Simulation summary

According to r2SCAN ΔSCF on r2SCAN+rVV10 geometries, a surface W atom (bonded to 10 W, and to O of the adsorbate; 0.1 Å above the adsorbate-free surface's top heavy atom) beside intact adsorbed SiMe3(OMe) on clean (110) surface of tungsten (coverage 0.88 per nm²) (remark: its lab check passed, but had no case like this) has a BE(W 4f7/2) relative to the Fermi edge with single-line experimental calibration of 31.39 eV, a W 4f7/2 binding energy shift relative to the substrate peak of 0.00 eV, an initial-state contribution to the W 4f7/2 core-level shift relative to the substrate peak of 0.14 eV and a W 4f7/2 final-state shift vs. the substrate line of -0.14 eV.